- niobium iron cobalt silicide NbFeCoSi (space group #216): MACE-MPA-0 (machine-learned potential) lowest Γ-point phonon frequency excluding acoustic modes (imaginary reported as negative) 195.6 cm-1
- In$_2$PSb (space group #156), neutral antisite P on the In sublattice (next to 1 P and 3 Sb), 36-site supercell, all Δμ = 0 relative to the elemental phases: PBEsol defect formation energy 1.4 eV
- Pt$_4$Se$_7$Te, two-dimensional crystal: r2SCAN (remark: doubtful) E$_{vac}$ − E$_{VBM}$ 5.2 eV
- 4H-Ag (space group P63/mmc), (0001) surface, 16.4 Å film: r²SCAN+D3(BJ) (remark: doubtful: it includes the strain energy of another functional's geometry) E$_{surf}$ 1.3 J/m2 [experiment: Ag (Fm-3m): mean surface energy 1.14 J/m²]
- B20 CoSi: SCAN (remark: doubtful: it includes the strain energy of another functional's geometry) formation enthalpy -0.6 eV per atom [experiment: formation enthalpy -24 kcal/mol (FeSi type)]
- TiNiSn (space group I-4m2), Cu substituting for Ni, under +0.75% of biaxial strain in the (001) plane, 1 in 8: PBE cell length a 4.238 angstrom, cell length c 5.940 angstrom, doped-site bond distance d$_{avg}$, averaged over the 8 nearest neighbours 2.626 angstrom, per-atom volume change ΔV/V$_0$ 0.349 %
- ZnMg$_2$HgS$_2$Se$_2$ (space group #38): MACE-MPA-0 (machine-learned potential) cell volume per atom 25 Å3/atom
- TaNbC2 (space group P-6m2), (11-20) surface, 4.5 Å film: RPBE workfunction 3.4 eV
- hafnium zirconium oxide HfZrO$_4$ (space group #12), (100)-oriented surface, 5.9 Å thick film: PBE (remark: doubtful: the cells may differ in a second way, such as a distortion that only some of them made, so their differences needn't come from the stated change) avg. NN distance r$_{NN}$ 2.093 angstrom, geometric slab thickness excluding atomic radii 4.609 angstrom, min. internuclear distance 2.066 angstrom
- cubic TiBaO$_3$, neutral Ti vacancy, 35-atom simulation cell: PBEsol average outward displacement of the defect's nearest neighbors 0.205 angstrom, greatest distance moved by any host atom 0.208 angstrom
- B2 AuMg (space group Pm-3m), (110) surface, 4.6 Å film: PBEsol E$_{surf}$ 0.9 J/m2
- yttrium niobium oxide YNbO$_4$ (space group #13), neutral interstitial F atom, 24-atom simulation cell: PBE (remark: doubtful: the moment doesn't fit the electron count, so bands are partly filled on this k-mesh) net μ$_{spin}$ per cell 0.819 μB, highest spin magnetic moment among all atomic sites 0.145 μB
- CaAl2Si2-type BaCd2As2 (space group P-3m1), (10-11) surface, 13.9 Å film: r2SCAN electron affinity χ 3.8 eV
- B$_2$NP (space group #160): SevenNet-0 (machine-learned potential) elastic stiffness c44 87.23 GPa, Poisson's ratio (Voigt–Reuss–Hill average) 0.358, Vickers hardness predicted by an empirical model 11.75 GPa, longitudinal wave velocity of the polycrystalline aggregate 10.56 km/s, polycrystalline shear wave velocity 4.959 km/s, Debye temperature Θ$_D$ from the average sound velocity 806.9 K
- BiSbSe$_2$Te (space group #12), two-dimensional crystal, 2L: PBE0@PBE E$_{vac}$ − E$_{VBM}$ 5.8 eV
- BeGeAs$_2$ (space group #122): PBE cell volume per atom 20 Å3/atom